Simulation summary

Within r2SCAN on HSE06 geometries, the H-vacancy pair (H(i)–Va(Si)) in zinc-blende SiGe (spin-1/2 center in the ordered alloy, -2 charge state, symmetry close to Cs) is found to have a net spin on all the Ge atoms of 0.59 electrons, a net spin on all the H atoms of 0.03 electrons and a net spin on all the Si atoms of 0.38 electrons. Within PBE0-D3(BJ)//ωB97X-D3(BJ), the gas-phase oxidative addition Rh(EtCp)(CO) + NH3 → RhH(EtCp)(NH2)(CO) (remark: the same calculation in ωB97M-V missed its lab check on transition metals' reaction enthalpies) is found to have a reaction enthalpy at 298 K of -53.8 kJ/mol. An O atom (bonded to 1 Ga and 3 Zn; 3.84 Å from the defect) at an O vacancy (charge 0; the missing O was bonded to 4 Zn; nearest metals Zn at 1.5 Å, Zn at 1.8 Å, Zn at 1.9 Å, Zn at 3.2 Å and Zn at 3.3 Å) in amorphous In-Ga-Zn oxide (In:Ga:Zn = 1:1:4) was studied in HSE06 on r2SCAN geometries (remark: such values missed their lab check; a learned potential made the glass), where its quadrupole coupling C_Q of ¹⁷O equals -2.77 MHz. Within PBE0-D3(BJ)//ωB97X-D3(BJ), the gas-phase dissociation SiF(NH3) → Si(NH3) + F (remark: not checked against measurements) is found to have a bond dissociation energy at 0 K of 5.74 eV. Cp-covered Si-terminated Mo3Si(110) (supercell area of 2.03 nm²) was studied in optB88-vdW//rev-vdW-DF2 (remark: not checked against measurements), where its mean formation energy per adsorbate (3.9 per nm², against CH4(g) and H2(g)) equals 5.48 eV, its mean formation energy per adsorbate (4.4 per nm², against CH4(g) and H2(g)) equals 5.57 eV, its mean formation energy per adsorbate (4.9 per nm², against CH4(g) and H2(g)) equals 5.76 eV and its mean formation energy per adsorbate (5.9 per nm², against CH4(g) and H2(g)) equals 6.02 eV. Within DD-RSH-CAM, Pt on Ga's site in CuAu-ordered GaAlAs2 (P-4m2) (an ordered alloy) (remark: spin-orbit coupling matters here, and is left out; less sure for a partly filled d or f shell; a charge may not be stable) is found to have a transition level above valence band (+2/+1) of 0.01 eV and a transition level below conduction band (+2/+1) of 2.02 eV. Within scalar-relativistic MP2, an isolated pair of neutral Li and Be atoms (lowest electronic state found, relative to the separate atoms) (remark: not checked against measurements) is found to have an interaction energy (0.6 Å apart) of 33.78 eV, an interaction energy (0.7 Å apart) of 21.90 eV, an interaction energy (0.8 Å apart) of 15.28 eV, an interaction energy (0.9 Å apart) of 11.36 eV, an interaction energy (1 Å apart) of 8.859 eV and an interaction energy (1.1 Å apart) of 7.120 eV. Within r²SCAN, a Be dopant on an Al site (Be(Al)) in zinc-blende AlP (No. 216) is found to have a Bader charge of the Be atom (defect charge -1) of 1.61 e. Zn migration by the vacancy mechanism in TiAl3 (I4/mmm) (on Al's site, paired with a vacancy of Al, rich limits set by the pure elements or spontaneous vacancies, ignoring other compounds) was studied in PBEsol on r2SCAN geometries (remark: the same calculation in r2SCAN missed its lab check; an upper bound; diffusion in real samples may be far faster), where its activation energy of diffusion with equilibrium vacancies (Ti-rich) equals 2.84 eV and its activation energy of diffusion with equilibrium vacancies (Al-rich) equals 3.38 eV. Within RPBE//r2SCAN+rVV10, the etch step HCl(g) → Cl (on 1 Ni) + H (on 1 O) (HCl splitting its H-Cl bond, starting over Ni and O) on bare NiO(100) surface (1.38 nm² supercell) (remark: not checked against measurements; no Hubbard U) is found to have a reaction energy (from the separated reactants to the product) of -0.64 eV. The reaction O-H* + Ru(EtCp)2 → O-Ru(EtCp)* + EtCpH (Ru(EtCp)2 = bis(ethylcyclopentadienyl)ruthenium) at a full inhibitor layer of butyl(dimethylamino)dimethylsilane (bound by SiMe2(nBu)(NMe2) + H* → SiC6H15* + C2H7N; 0.7 per nm²) on methylated amorphous SiO2 (a model of SiOCH), with 2.8 Si-CH3 and 1.4 OH per nm² (1.45 nm² cell) was studied in r2SCAN+rVV10 (remark: not checked against measurements; one patch of a glass that a learned potential made; the slab may have a lower form), where its transition-state energy (relative to the separated reactants) equals 2.02 eV, its activation barrier (from the adsorbed state) equals 2.72 eV, its shift of the transition-state energy by the inhibitor (inhibited less uninhibited surface, each at its best site) equals 0.84 eV, its reaction energy (from the separated reactants to the adsorbed products) equals 1.15 eV and its reaction energy (from the separated reactants to the separated products) equals 2.79 eV. Within r²SCAN, the H-N pair (H(i)–N(O)) in zircon-type HfSiO4 (charge 0, C1 symmetry, atom: the defect's H, with 1 N and 1 Hf as neighbours) is found to have a bond angle N-H-Hf of 65 degrees, a distance H···O (to the nearest acceptor that the N-H faces) of 2.12 Å, a distance N···O (to the nearest acceptor that the N-H faces) of 3.11 Å and an angle N-H···O (to the nearest acceptor that the N-H faces) of 162 degrees.